{"compound": "Si0.5Ge0.5(100)-(2×1), with one H on each dimer atom", "system": "etch step Cl2(g) → Cl (on the site's neighbour Ge) + Cl (on the site's own Si), with the surface's Si-Ge parted (the first reaction of Cl2 near the Si-Si back bond of (*Ge)(*GeH)(*Si)SiH), at a site with one Si that starts bonded to H at 1.49, Si at 2.36, Ge at 2.40 and Ge at 2.45 Å, 1.22 nm² cell", "method": "HSE06-D3(BJ)//r2SCAN+rVV10 with a ωB97M-V cluster correction", "remark": "r2SCAN+rVV10 missed its lab check on barriers; another bond may react more easily; one random arrangement of the alloy", "forward barrier from the adsorbed state [eV]": 0.87, "transition-state energy relative to the separated reactants [eV]": 0.69, "Ea,rev [eV]": 4.01, "overall activation energy (maximum energy increase from any state to any subsequent state) [eV]": 0.87}
{"compound": "reaction NiCpN* → NiN* + (Cp)* on Al-terminated NiAl(100)", "method": "optB88-vdW//rev-vdW-DF2", "remark": "the same calculation in rev-vdW-DF2 missed its lab check; no saddle, and the path may rise further", "energy barrier of the proposed pathway from the adsorbed reactant [eV]": 0.27}
{"compound": "baddeleyite-type hafnia", "system": "W_i center, net magnetization 1 μB (q = +1), 0 μB (q = 0)", "method": "HISS", "remark": "the spin is unsure; the host also self-traps holes; such values missed their lab check", "vertical luminescence energy for valence-band hole capture, initial defect charge 0 [eV]": 4.33, "vertical absorption energy for exciting a valence band electron to the defect at charge +1 [eV]": 6.11}
{"compound": "alpha-aluminum oxide", "system": "Pt_Al center, charge 0, spin 1/2, about C1 symmetry, nucleus: Al with 6 O at 1.84 to 1.99 Å, 2.81 Å from the atom with the most spin", "method": "r2SCAN on HSE06 geometries", "remark": "the isotropic part lacks core polarization", "²⁷Al Fermi contact coupling A_iso [MHz]": -5.99, "b(²⁷Al) = (A∥ − A_iso)/2 [MHz]": 0.59}
{"compound": "tungsten substituting for indium near the interface of amorphous HfO2 on amorphous In3GaZn2O8", "system": "distance to interface 2 = 0.7 Å, in a-In3GaZn2O8, O coordination number 6", "method": "HSE06 hybrid DFT", "remark": "one site in one model; one charge is only metastable; the glass itself may hold the carrier; includes a wider rearrangement of the stack; not converged with the cell's size; includes rebonding", "mass-weighted structural difference between the equilibrium geometries in charge states +3 and +1 [amu^½ Å]": 21.5}
{"compound": "low-cristobalite SiO2(101) with surface fluorine at an areal density of 4.9 nm⁻²", "system": "Sn atom (bonded to 4 N) of intact adsorbed Sn(NMe2)4, adsorbed at an areal density of 0.61/nm²", "method": "PBEsol ΔSCF on r2SCAN+rVV10 geometries", "remark": "its lab check passed, but had no case like this; its calibration, in a metal, may not carry over", "Sn 3d5/2 BE (vs. E_vac of the adsorbate-free surface, one-point calibration to experiment) [eV]": 492.46}
{"compound": "the reaction CHCCHCC* → CCCHCC* + H* on Al/Co-terminated CoAl(110) precovered with 4.4 O per nm²", "system": "0.91 nm² cell", "method": "harmonic transition-state theory on optB88-vdW//rev-vdW-DF2", "remark": "the same calculation in rev-vdW-DF2 missed its lab check on clean surfaces' barriers; the layer rearranges into a lower form than its reference; counts from the reactant's rearranged layer", "200 °C forward rate constant, log10(k/s⁻¹)": 7.1, "300 °C forward rate constant, log10(k/s⁻¹)": 8.2, "400 °C forward rate constant, log10(k/s⁻¹)": 9.0, "log10 of the reverse rate constant in s⁻¹ at 300 °C, per site at unit coverages": 4.7}
{"compound": "Al(N(CH3)2)3 adsorbed on Al-terminated RuAl(100) precovered with 1.9 Me-amd per nm²", "system": "1.61 nm² cell, Me-amd: N,N'-dimethylacetamidinate", "method": "RPBE//rev-vdW-DF2", "remark": "the same calculation in rev-vdW-DF2 missed its lab check on clean surfaces", "ΔE_ads (negative for stable adsorption) [eV]": 0.15, "change in adsorption energy relative to the clean surface (positive = weaker binding) [eV]": 1.30}
{"compound": "gas-phase EI fragmentation pathway ZrF4(CO) + e⁻ → [ZrF4]⁺ + CO + 2e⁻", "method": "CCSD(T)//ωB97X-D3(BJ)", "remark": "not checked against measurements", "Eth (thermochemical, 0 K) [eV]": 14.41}
{"compound": "silicon (Si)", "system": "V_Si-Bi_Si associate, +1 charge state, spin-1, near-Cs symmetry", "method": "DD-PBE0 on HSE06 geometries", "remark": "such values missed their lab check; the ground state is unsure; not corrected for spin contamination; values under 150 MHz may be the supercell's", "spin-spin contribution to the zero-field splitting D [MHz]": -411, "absolute value of the rhombic ZFS parameter E (spin-spin part) [MHz]": 55}
{"compound": "amorphous In-Ga-Zn-O (In:Ga:Zn = 1:2:1)", "system": "In atom (bonded to 5 O; 3.32 Å from the defect) at an O vacancy (charge +2; the missing O was bonded to 2 In, 1 Ga and 1 Zn; nearest metals In at 2.3 Å, In at 2.5 Å, Ga at 2.5 Å, Zn at 2.5 Å and In at 3.3 Å)", "method": "r2SCAN meta-GGA", "remark": "such values missed their lab check, which had only other elements; a learned potential made the glass", "¹¹⁵In quadrupolar coupling constant C_Q [MHz]": -118, "quadrupole asymmetry parameter η": 0.36}
{"compound": "wurtzite beryllia", "space_group": "P6_3mc", "system": "H_i center, μ_tot(q = +1) = 0 μB, μ_tot(q = 0) = 1 μB, q = +1 in a metastable atomic configuration", "method": "r2SCAN + one-dimensional multiphonon theory with HSE06 coupling", "remark": "one charge is never the lowest (negative U); one vibration describes it poorly; from an extrapolated curve; near or past the s-wave limit, so it only shows fast capture; such values missed their lab check badly, and real capture can be far faster", "electron capture cross-section σn at 300 K via direct multiphonon emission, defect charge q = +1 before capture [cm²]": 3e-13}
{"compound": "ZrO2 in space group Pca2₁ (No. 29)", "system": "+3% biaxial strain relative to the polar phase's (101) plane, lowest-energy orientation for this phase", "method": "DFT (PBEsol)", "remark": "not checked against measurements", "shortest pseudocubic lattice parameter [angstrom]": 5.079, "intermediate pseudocubic lattice constant [angstrom]": 5.202, "longest pseudocubic lattice parameter [angstrom]": 5.277}
{"compound": "the reaction HCHO* → CH2* + O* on Ru(0001) precovered with 1.3 cod per nm²", "system": "1.59 nm² cell, cod: 1,5-cyclooctadiene", "method": "harmonic transition-state theory on optB88-vdW//rev-vdW-DF2", "remark": "the same calculation in rev-vdW-DF2 missed its lab check on clean surfaces' barriers; any barrier to entering the layer is left out", "common logarithm of the reaction probability per surface collision from the gas phase at 300 °C, layer blocking not included": -0.1}
{"compound": "cubic yttria", "space_group": "Ia-3", "system": "N_O-Ge_Y associate, minimum-energy configuration at every charge state", "method": "DD-r2SCAN", "remark": "not checked against measurements", "P_min (q = 0), lowest principal value of the elastic dipole tensor Pij (P > 0 for expansion) [eV]": -11.4, "P2 (q = 0), elastic dipole tensor eigenvalue with P1 ≤ P2 ≤ P3 (positive for expansion) [eV]": -10.6, "P1 in the 0 charge state (elastic dipole principal values ordered P1 ≥ P2 ≥ P3, positive for dilatation of the crystal) [eV]": -6.1}
{"compound": "gallium zinc oxide (amorphous, 5 Ga per 1 Zn)", "system": "O atom (bonded to 3 Ga and 1 Zn at 1.94 to 2.07 Å), quenched sample no. 6, free of defects", "method": "HSE06 on r2SCAN geometries", "remark": "such values missed their lab check; a learned potential made the glass", "C_Q(¹⁷O) [MHz]": -3.35}
{"compound": "a-InGaZnO4 with 6.9 surface OH sites per nm²", "system": "band of the O-H stretch of hydrogen-bonded OH bonded to Ga and In (one mode per cell) at the reacting site after the step O-AlCl2* + H2O → O-AlCl(OH)* + HCl (earlier: AlCl3 monomer binds at O-H and loses Cl as HCl), 1.2 nm² surface cell", "method": "DFT (PBEsol)", "remark": "one small patch, and a learned potential made the glass; the product may have lower forms", "⟨d⟩ of the stretching bonds [angstrom]": 1.008}
{"compound": "Ru(η5-C5H5)2 adsorbed on clean Ti(0001)", "system": "non-dissociative adsorption, θ = 0.84 nm⁻²", "method": "r2SCAN+rVV10", "remark": "partly dissociated, with a bond stretched by over 18%; may include a change of the slab's magnetic state; the slab's magnetism is unchecked; the slab's magnetism is probably much exaggerated", "surface distortion energy [eV]": 1.20, "deformation energy of the adsorbate [eV]": 15.96, "interaction term of the adsorption energy, with adsorbate and surface in their deformed geometries [eV]": -23.63, "ΔEc,nl on adsorption (nonlocal dispersion term) [eV]": -1.04}
{"compound": "amorphous Ga2O3", "system": "Ga atom (with a share of the trapped electrons; neighbours O at 1.89, 1.90 and 1.91 Å; nearest metal Ga at 2.43 Å; 1.56 Å from the defect) at an O vacancy (charge 0; the missing O was bonded to 3 Ga; nearest metals Ga at 1.4 Å, Ga at 1.6 Å, Ga at 2.3 Å, Ga at 3.1 Å and Ga at 3.6 Å)", "method": "LAK on r2SCAN geometries", "remark": "such values missed their lab check; a learned potential made the glass", "⁷¹Ga quadrupolar coupling constant C_Q [MHz]": 28.9, "quadrupole asymmetry parameter η": 0.67}
{"compound": "atomic Ir adsorbed on Al/Ir-terminated IrAl(110) precovered with 3.9 I per nm²", "system": "supercell area of 1.02 nm²", "method": "optB88-vdW//rev-vdW-DF2", "remark": "the same calculation in rev-vdW-DF2 missed its lab check on clean surfaces", "formation energy relative to the Ir bulk phase [eV]": 1.26, "change in adsorption energy relative to the clean surface (positive = weaker binding) [eV]": -0.29}
{"compound": "zirconium disilicide (ZrSi2)", "space_group": "Cmcm", "system": "Cu_i center", "method": "PBEsol on r2SCAN geometries", "remark": "not checked against measurements", "heat of solution of Cu from bulk copper [eV]": 0.63}
{"compound": "bare Al(111) surface", "system": "reaction GeH4 → GeH3* + H* (dissociative adsorption), 1.10 nm² supercell", "method": "r2SCAN+rVV10", "remark": "not checked against measurements", "adsorption energy of the reactant before it reacts (negative values mean binding) [eV]": -0.20, "energy change on going from the separated reactants to the product [eV]": -0.10}
{"compound": "elementary step CH3CH2OH(ad) → CH3CHOH(ad) + H(ad) on acac-modified Rh(111) (ligand density 1.9 nm⁻²)", "system": "1.57 nm² cell, acac: acetylacetonate", "method": "rev-vdW-DF2", "remark": "this method missed its lab check on clean surfaces' barriers; the clean surface's cell may differ in width", "transition-state destabilisation relative to the clean surface, both energies referenced to the gas (positive = less stable) [eV]": -0.01}
{"compound": "reaction cyclo[C(CH3)(NCH3)N(CH3)SiH]* → cyclo[C(CH3)(NCH3)N(CH3)Si]* + H* on Ni/Si-terminated NiSi(010) (axes b < a < c)", "method": "harmonic transition-state theory on r2SCAN+rVV10//rev-vdW-DF2", "remark": "the same calculation in rev-vdW-DF2 missed its lab check on barriers; only an estimate, as no saddle converged", "200 °C forward rate constant, log10(k/s⁻¹)": 11.2, "300 °C forward rate constant, log10(k/s⁻¹)": 11.4, "400 °C forward rate constant, log10(k/s⁻¹)": 11.5}